A Si atom (in CH3Cl2Si; bonded to C and 2 Cl, and to Si of the surface) of reacted SiMeCl3 (split into CH3Cl2Si (on Si and Ti) and Cl (on Ti)) on clean C54-TiSi2(001) (surface coverage 0.64 nm⁻²) was studied in r2SCAN+rVV10 (remark: the thin slab distorts; the surface is metastable, as it has a lower form; other products may be lower), where its Si-C bond distance equals 1.86 angstrom, its Si-Cl bond distance equals 2.18 angstrom, its bond distance r(Si–Si) to the surface equals 2.36 angstrom and its Δz above the uppermost heavy atom of the adsorbate-free surface equals 2.4 angstrom.